[r2SCAN] WSSe (space group Pnma, #62), two-dimensional (2D) nanosheet, 1-layer-thick film (remark: doubtful: it includes the strain energy of another functional's geometry): enthalpy of formation = -0.76 eV per atom
[PBEsol] Zn4Sn4PNAs6 (space group P1): enthalpy of formation = -0.09 eV per atom
[LDA] Pb₄BaTe₅ (space group Immm, #71) (remark: doubtful: it includes the strain energy of another functional's geometry): enthalpy of formation = -0.61 eV per atom
[PBEsol] Cu₃InO₂ (space group Ibam, #72): enthalpy of formation = -0.40 eV per atom
[r2SCAN] Cu₂ScY (space group P4/mmm, #123): enthalpy of formation = -0.26 eV per atom
[PET-OMat-S (machine-learned potential)] PuLa₃Br₁₂ (space group P6̄, #174): enthalpy of formation = -2.07 eV per atom
[r2SCAN] In₂RhBa (space group Cmcm, #63): enthalpy of formation = -0.59 eV per atom
[r2SCAN+rVV10] Pt₅Zn₃V (space group Imm2, #44) (remark: doubtful: the cells may be in different spin or electronic states, so their differences needn't come from the stated change): enthalpy of formation = -0.44 eV per atom